Calculated properties

Calculations on Fe on Si's site at the Si core of the 90° Shockley partial in SiC (space group F-43m) (Burgers vector 1/6⟨112⟩, line along ⟨110⟩, glide plane (111), core structure: glide set, with the double-period reconstruction, one defect per 12.3 Å of line) with r²SCAN (remark: this method missed its lab check in Si) yield a binding energy to the dislocation (positive = attractive) at a Fermi level 0.52 eV above the VBM of 1.96 eV and a binding energy to the dislocation (positive = attractive) at a Fermi level 1.72 eV above the VBM of 1.13 eV. Calculations on interstitial He at the perfect screw dislocation in Si (space group Fd-3m) (Burgers vector 1/2⟨110⟩, line along ⟨110⟩, core structure: glide set, reconstructed with a double period, one defect per 15.4 Å of line) with HSE06 on r2SCAN geometries (remark: the same calculation in r2SCAN missed its lab check; the clean core has a lower form, which was corrected for) yield a binding energy to the dislocation (positive = attractive) at a Fermi level 0.22 eV above the VBM of 0.61 eV and a binding energy to the dislocation (positive = attractive) at a Fermi level 0.95 eV above the VBM of 0.61 eV. Calculations on interstitial He at the Lomer edge dislocation in germanium (space group Fd-3m, No. 227) (Burgers vector 1/2⟨110⟩, line along ⟨110⟩, glide plane (001), core structure: 5/7 ring, one defect per 16.1 Å of line) with HSE06 on r2SCAN geometries (remark: the same calculation in r2SCAN missed its lab check in Si; an electronic state is unsure; the crystal between the cell's cores is strongly sheared) yield a binding energy to the dislocation (positive = attractive) at a Fermi level 0.05 eV above the VBM of 0.54 eV and a binding energy to the dislocation (positive = attractive) at a Fermi level 0.14 eV above the VBM of 0.54 eV.